We ran r2SCAN meta-GGA on monoclinic ScYNa2SeS3 in Pm and found that its hole effective mass (harmonic mean over directions) is 0.537 m₀, its highest zone-center phonon frequency of the computed cell is 299.8 cm^-1 and its enthalpy of mixing ΔH_mix from the P2/m end members Na2YScSe4 and Na2YScS4 is 2.193 meV atom⁻¹.
When monoclinic Cd2CaRb2Te4 in C2/m is calculated with r2SCAN meta-GGA, the hole effective mass (harmonic mean over directions) is 0.577 m₀.